Calculated properties

trigonal Co$_3$Al$_2$Fe in P$\bar{3}$m1, trigonal by MS2 (remark: doubtful: it includes the strain energy of another functional's geometry) -> mixing enthalpy with respect to Pm$\bar{3}$m CoFe and Pm$\bar{3}$m CoAl -16.90 meV/atom